rVV10 run on YBr3 (yttrium(III) bromide) [C2/m] finished: V/N = 34 Å^3/atom
TM run on HfMo2SiC4 [P3m1] finished: V/N = 13 Å^3/atom